## HfSnS4 (space group P-3m1), lattice parameters set to HfSnSe4 values
DFT-PBE results
computed minimum vertical band gap: 1.723 eV

## GaAlN2 (space group P3m1), -0.5% biaxial strain in the (0001) plane
HSE06@PBE results
computed minimum vertical band gap: 4.119 eV

## TiSiC2 (space group P63mc)
DFT-HSE06 results
computed minimum vertical band gap: 1.885 eV

## CdSeO3 (space group Pnma)
rSCAN results
computed minimum vertical band gap: 3.947 eV